Cd3ZnS3Te [R3m] | r²SCAN | mean electron mass: 0.15 m_e
MnCdAl4O8 [F-43m] | LDA+U | mean electron mass: 0.34 m_e
Nb2SbO7F [Cmmm] | GGA-PBEsol | mean electron mass: 0.32 m_e
NaPbIrH6 [F-43m] | OFR2 | mean electron mass: 0.51 m_e
Sr2YSbO6 [R-3] | GGA-PBEsol | mean electron mass: 0.42 m_e
Mo3S4Te2 [Cm] | rVV10 (remark: doubtful) | mean electron mass: 0.70 m_e
HgB2C8N8 [P-3m1] | LDA | mean electron mass: 1.48 m_e
TiRe2S3Se3 [Cm] | HSE06+D3(BJ) | mean electron mass: 0.74 m_e
K2PtTeSe [C2/m] | MS-PBEl (remark: doubtful) | mean electron mass: 0.45 m_e
HfZrTi2S8 [C2/m], 2D sheet, 1L | r²SCAN (remark: doubtful) | mean electron mass: 0.51 m_e
Mg2TiSiN4 [Pmn21] | revTPSS | mean electron mass: 1.40 m_e
InSiTe3 [C2/m] | rVV10 (remark: doubtful: the gap is so narrow that the bands may be inverted) | mean electron mass: 0.07 m_e
K3NbO2Se2 [Fmm2] | r²SCAN | mean electron mass: 1.21 m_e
SrCaIn2Al2Se8 [P422] | GGA-PBEsol | mean electron mass: 0.24 m_e
SrSiO3 [R-3m] | TASK | mean electron mass: 0.48 m_e
Sr4Te3S [Pm-3m] | GLLB-SC | mean electron mass: 0.37 m_e
Sr2GeO4 [I4/mmm] | AM05 | mean electron mass: 0.41 m_e
BaCa2MgSnSiO8 [P3] | optPBE-vdW | mean electron mass: 0.54 m_e
CrPS3Te [C2/m] | HISS | mean electron mass: 0.54 m_e
YBiO4 [P2/c] | GGA-PBEsol | mean electron mass: 0.34 m_e
ordered Ba0.25Sr0.75O2 [Immm] | SOGGA | mean electron mass: 0.60 m_e
CdSbP [C2] | HISS | mean electron mass: 0.23 m_e
Rb3NbS2Te2 [Fmm2] | HISS | mean electron mass: 1.00 m_e
alpha-ZrI2 [P21/m], sheet, 1 layer | LDA | mean electron mass: 0.58 m_e